r²SCAN predicts that a (1 1 0)-oriented surface of VRh₂Ga (P4/mmm, tetragonal) (5.9 Å film) has a mean distance to the closest neighbouring atom of 2.540 Å, a geometric slab thickness excluding atomic radii of 4.611 Å and a shortest interatomic distance of 2.464 Å.
r²SCAN gives the (010) surface of LaCrOSe2 (C2/m) (5.8 Å film) a mean distance to the closest neighbouring atom of 2.287 Å, a geometric slab thickness excluding atomic radii of 4.465 Å and a shortest interatomic distance of 1.962 Å.
r²SCAN gives a (1 0 1)-oriented surface of WNi₃Zn₂ (P4/mmm, tetragonal) (7.7 Å film) a mean distance to the closest neighbouring atom of 2.462 Å, a geometric slab thickness excluding atomic radii of 6.863 Å and a shortest interatomic distance of 2.425 Å.
r²SCAN predicts that a (101̄0)-oriented surface of Hg₂NbF₆ (P3̄1m, trigonal) (4.3 Å film) has a mean distance to the closest neighbouring atom of 2.093 Å, a geometric slab thickness excluding atomic radii of 2.741 Å and a shortest interatomic distance of 1.907 Å.
r²SCAN predicts that a (1 0 1)-oriented surface of Ti₅Se₄ (I4/m, tetragonal) (12.9 Å film) has a mean distance to the closest neighbouring atom of 2.548 Å, a geometric slab thickness excluding atomic radii of 11.77 Å and a shortest interatomic distance of 2.423 Å.
r²SCAN predicts that a (0 1 0)-oriented surface of Zr₂Mo₃Si₄ (P2₁/c, monoclinic) (13.4 Å film) has a mean distance to the closest neighbouring atom of 2.530 Å, a geometric slab thickness excluding atomic radii of 12.08 Å and a shortest interatomic distance of 2.378 Å.
r²SCAN gives a (1 1 0)-oriented surface of TiNb₂V (F4̄3m, cubic) (4.5 Å film) a mean distance to the closest neighbouring atom of 2.603 Å, a geometric slab thickness excluding atomic radii of 2.211 Å and a shortest interatomic distance of 2.574 Å.
r²SCAN predicts that a (1 0 1)-oriented surface of LaPd₄Sn₂ (I4/mcm, tetragonal) (14.6 Å film) has a mean distance to the closest neighbouring atom of 2.710 Å, a geometric slab thickness excluding atomic radii of 13.97 Å and a shortest interatomic distance of 2.614 Å.